Simulation summary

Compound; Symmetry; Functional; Remark; Energy relative to the composition-weighted average of Mg2ZnCoF8 and Mg2ZnNiF8 in their P-1 forms [meV per atom]
triclinic CoF16Mg4NiZn2; P-1; HSE06; doubtful: it includes the strain energy of another functional's geometry; 0.302